Q: What does r2SCAN+rVV10 give for a shorted capacitor of tetragonal (P4mm) BaTiO3 (001) on SrO-ended SrRuO3(001) and under Ag(001) (17 cation planes thick, ending in TiO2, cubic perovskite SrRuO3 and fcc Ag strained to fit the film, abrupt single-domain model, polarized away from the top interface) (remark: not checked against measurements; sensitive to spin; carriers spilled into the film in r2SCAN+rVV10, so barriers and fields reflect a pinned band edge, not the interface)?
A: The displacement field D in the middle of the film is 36.0 μC cm⁻².